Simulation summary

Formula	Symmetry	Method	Remark	Result
Zn2Au4Sr2Ba3	P-3m1	r²SCAN+rVV10	-	EFG tensor eigenvalue V_zz for Sr 1.51 ×10²¹ V/m²; η_Q(Sr) 0.00; magnitude of e²qQ/h at the Sr site 11.2 MHz; position of the highest-frequency peak in the strontium NQR spectrum 1.86 MHz; EFG tensor eigenvalue V_zz for Zn 7.96 ×10²¹ V/m²; η_Q(Zn) 0.00
Zr5Si3B	P6_3/mcm	DFT-r2SCAN	-	avg. Bader charge (Zr) 1.37 e; avg. Bader charge (Si) -1.74 e; avg. Bader charge (B) -1.63 e
BiHo2Na3O6	C2/m	r²SCAN shifted to the HSE06 gap	4f levels left out	direct absorption onset at α = 1 μm⁻¹ 4.46 eV; calculated E_onset − E_g 0.05 eV; direct absorption onset at α = 10 μm⁻¹ 4.48 eV; direct absorption coefficient at 589 nm 0.00 per μm; photovoltaic efficiency limit of a 0.5 μm film from direct optical transitions 0.0 %
KNa2AgBr4	Cmcm	r²SCAN+rVV10 shifted to the HSE06 gap	-	direct absorption onset at α = 1 μm⁻¹ 4.20 eV; calculated E_onset − E_g 0.05 eV; direct absorption onset at α = 10 μm⁻¹ 5.02 eV; direct absorption coefficient at 589 nm 0.00 per μm; photovoltaic efficiency limit of a 0.5 μm film from direct optical transitions 0.0 %